1. ordered Sr<sub>0.5</sub>Ca<sub>0.5</sub>AgAs(11-20) slab (No. 164), 6.7-Å-thick slab: HISS (remark: doubtful: it includes the strain energy of another functional's geometry) surface energy per unit area 0.9 J/m²
2. Ni3Sn-type UPt<sub>3</sub>(0001) slab, 7.4-Å-thick slab: DFT-PBEsol surface energy per unit area 1.5 J/m²
3. Co<sub>2</sub>N(100) slab (No. 58), 10.6-Å-thick slab: DFT-r2SCAN (remark: doubtful: it includes the strain energy of another functional's geometry) surface energy per unit area 2.3 J/m²
4. Sr2PdIn2 (C2/m), (001) surface, 11.0 Å film: DFT (LDA) (remark: doubtful: it includes the strain energy of another functional's geometry) surface energy per unit area 0.8 J/m²
5. CsPb<sub>2</sub>Cl<sub>5</sub>(100) slab (No. 71), 8.7-Å-thick slab: r2SCAN+rVV10 surface energy per unit area 0.3 J/m²
6. YZrZn2 (P4/mmm), (110) surface, 7.2 Å film: DFT-HSE06 (remark: doubtful: it includes the strain energy of another functional's geometry) surface energy per unit area 1.4 J/m²
7. W2Mo9 (C2/m), (100) surface, 9.6 Å film: DFT (LDA) (remark: doubtful: it includes the strain energy of another functional's geometry) surface energy per unit area 3.7 J/m²
8. Y<sub>3</sub>Ag<sub>2</sub>In(101) slab (No. 123), 10.3-Å-thick slab: DFT-r2SCAN surface energy per unit area 1.3 J/m²
9. simple cubic Po(311) slab, 8.0-Å-thick slab: optPBE-vdW (remark: doubtful: it includes the strain energy of another functional's geometry) surface energy per unit area 0.3 J/m²
10. CoZnSn(010) slab (No. 40), 8.1-Å-thick slab: DFT-HSE06 (remark: doubtful: it includes the strain energy of another functional's geometry) surface energy per unit area 0.2 J/m²
11. TaRuCu<sub>2</sub>(100) slab (No. 139), 7.3-Å-thick slab: DFT-r2SCAN surface energy per unit area 2.5 J/m²
12. CaSn2Te3 (P-3m1), (11-20) surface, 8.9 Å film: SOGGA (remark: doubtful: it includes the strain energy of another functional's geometry) surface energy per unit area 0.4 J/m²
13. Bi<sub>2</sub>S<sub>2</sub>Se(010) slab (No. 71), 11.1-Å-thick slab: PET-MAD-S 1.6+D3(BJ) (machine-learned potential) surface energy per unit area 0.3 J/m²
14. TiPd<sub>5</sub>Cu<sub>2</sub>(100) slab (No. 139), 3.9-Å-thick slab: PET-MAD-S 1.6 (machine-learned potential) surface energy per unit area 1.8 J/m²
15. ordered Cs<sub>0.5</sub>Rb<sub>0.5</sub>BrF(110) slab (No. 107), 11.8-Å-thick slab: DFT-r2SCAN surface energy per unit area 0.1 J/m²
16. Zn6S5Se (P31m), (10-10) surface, 11.4 Å film: r2SCAN+SOC (remark: doubtful: it includes the strain energy of another functional's geometry) surface energy per unit area 0.5 J/m²
17. MgPd<sub>3</sub>P(010) slab (No. 11), 3.9-Å-thick slab: vdW-DF-C09 (remark: doubtful: it includes the strain energy of another functional's geometry) surface energy per unit area 1.4 J/m²
18. Cs2ReFBr5 (I4mm), (100) surface, 7.5 Å film: DFT-HSE06 (remark: not the ground state) surface energy per unit area 0.1 J/m²
19. ordered LiTe<sub>0.5</sub>S<sub>1.5</sub>(001) slab (No. 14), 3.8-Å-thick slab: DFT (LDA) (remark: doubtful: it includes the strain energy of another functional's geometry) surface energy per unit area 0.4 J/m²
20. La3Zn2Ga (Cmmm), (100) surface, 10.5 Å film: r2SCAN+D3(BJ) surface energy per unit area 1.0 J/m²
21. MgLa<sub>2</sub>Y(100) slab (No. 12), 5.2-Å-thick slab: DFT-PBEsol surface energy per unit area 0.9 J/m²
22. Ru<sub>2</sub>AlSi(110) slab (No. 123), 4.1-Å-thick slab: DFT-HSE06 (remark: doubtful: it includes the strain energy of another functional's geometry) surface energy per unit area 2.5 J/m²
23. YNiF<sub>5</sub>(110) slab (No. 15), 10.1-Å-thick slab: BEEF-vdW (remark: not the ground state; doubtful: it includes the strain energy of another functional's geometry) surface energy per unit area 0.9 J/m²
24. MgCo<sub>4</sub>Ge<sub>6</sub>(001) slab (No. 121), 12.9-Å-thick slab: HISS (remark: doubtful: it includes the strain energy of another functional's geometry) surface energy per unit area 1.7 J/m²